Simulation summary

Ba-Pd-Zn compound BaPdZn2 [Cmcm], (110) surface plane, 11.8 Å film | r2SCAN+SOC | workfunction: 3.56 eV
Mg5Ga2 (pentamagnesium digallide) [C2/c], (001) surface plane, 9.1 Å film | GGA-PBEsol | workfunction: 3.77 eV
Zr4FeCu3 [P4/mmm], (110) surface, 9.0 Å film | r²SCAN (remark: doubtful) | workfunction: 3.81 eV
Rh-Ni compound Rh2Ni3, slab cut parallel to the (001) plane, about 13 Å thick ({110} on the underlying cubic axes) | GGA-PBEsol | workfunction: 4.92 eV
Sc2PTe2 [R-3m], 2D sheet, 1 layer | r2SCAN+D3(BJ) | workfunction: 5.68 eV
Ni-Cu-Sn compound NiCu2Sn4 [C2/m], (001) surface plane, 10.3 Å film | r2SCAN+rVV10 | workfunction: 4.43 eV
ScZr8 [I4/mmm], (001) surface, 6.6 Å film | r²SCAN | workfunction: 3.62 eV
SrMgLaIn [P4mm], (110) surface, 8.4 Å film | HSE | workfunction: 3.06 eV
Ti2VC3 (titanium vanadium carbide) [I4/mmm], (100) surface plane, 6.0 Å film | GGA-PBEsol | workfunction: 3.93 eV
Ag-Zn-In compound Ag3ZnIn8, slab cut parallel to the (111) plane, about 11 Å thick | SG4 | workfunction: 3.89 eV
La2Fe2Al2C (lanthanum iron aluminum carbide) [C2/m], (010) surface plane, 10.5 Å film | HISS+SOC | workfunction: 3.61 eV
YMnFeSi2 (yttrium manganese iron silicide) [I-4m2], (100) surface plane, 7.7 Å film | mBEEF (remark: doubtful) | workfunction: 4.25 eV
Ag-Cu compound Ag5Cu4 [Fmmm], (010) surface plane, 8.1 Å film | r2SCAN+D4 | workfunction: 4.29 eV
Rh-Ni compound RhNi3 [Pm-3m], (111) surface plane, 4.1 Å film | PBEsol+SOC | workfunction: 5.18 eV
Ni-Al compound NiAl4 [I4/mmm], (110) surface plane, 5.9 Å film | DFT-LDA | workfunction: 4.51 eV
Pd-Cu compound Pd2Cu [I4/mmm], (101) surface plane, 13.2 Å film | r²SCAN | workfunction: 4.77 eV
V-W-Mo compound V2WMo2 [R-3m], (0001) surface plane, 13.3 Å film | r²SCAN | workfunction: 3.90 eV
Ti-V-Mo-Co compound TiVMoCo [P4mm], (110) surface plane, 4.3 Å film | GGA-PBEsol | workfunction: 4.42 eV
Sc-Ag-Ga compound Sc2AgGa2 [C2/m], (010) surface plane, 8.5 Å film | DFT-LDA | workfunction: 4.17 eV
Sc-Zn-Al compound Sc6ZnAl5 [Cmmm], (010) surface plane, 14.2 Å film | GGA-PBEsol | workfunction: 3.78 eV
Ti-Mo-Cu compound Ti2MoCu [Fm-3m], (110) surface plane, 4.3 Å film | GGA-PBEsol | workfunction: 4.30 eV
NiAl2, (100) film, about 8 Å thick ({100} on the underlying tetragonal axes), with In for the outermost Al | r2SCAN+rVV10 | workfunction: 4.48 eV
Nb6CN2, slab cut parallel to the (10-10) plane, about 9 Å thick (on the ordered crystal's own axes), with W for the outermost Nb | DFT-LDA | workfunction: 4.68 eV
Ca-Pt-Ga compound Ca3Pt4Ga2 [C2/m], (010) surface plane, 6.4 Å film | HSE | workfunction: 3.70 eV